First-principles data

Mg₃Nb₂O₈ (No. 166) | TASK (remark: doubtful) | m_e* 2.81 m_0